Task: estimate the r2SCAN result for C11b Ti₂Pd(107) surface.
Answer: work function 3.76 eV

Q: What does G0W0 from HSE06 give for tetragonal Sr₄Bi₂O in I4mm?
A: The least direct gap by G0W0 from HSE06 is 2.09 eV and the excess of the least direct gap over the band gap by G0W0 from HSE06 is 0.12 eV.

Task: estimate the the RPA on formation and cohesion (on r2SCAN's orbitals) result for trigonal BaCa₂N₂ in P-3m1.
Answer: cohesive energy by the RPA 3.55 eV per atom and formation energy by the RPA -0.66 eV per atom

Q: What does r2SCAN give for monoclinic Mn₂₄Co₅ in C2?
A: The volume is 13.4 Å³/atom.

Q: What does r2SCAN give for orthorhombic Co₁₃Ni₃ in Amm2?
A: The largest atomic moment is 1.94 μB, the magnetisation is 1.74 T, the size of the spin polarisation at Fermi level is 65 % and the lead of parallel spins over the best other order is 136.6 meV per magnetic atom.

Task: estimate the AFQMC on cohesion (with the RPA's size correction) result for NaCl-type SrO.
Answer: cohesive energy by AFQMC 5.22 eV per atom and share of the cohesive energy that comes from correlation 36 %
Measurements on it find a cohesive energy of 239.8 kcal/mol (rock salt).

Task: estimate the r2SCAN+U result for orthorhombic AlVMoO₇ in Pnma.
Answer: bulk modulus 88 GPa

Task: estimate the HSE06 result for orthorhombic BaCaPb in Pnma.
Answer: computed least direct gap 0.66 eV and computed band gap with spin-orbit coupling 0.37 eV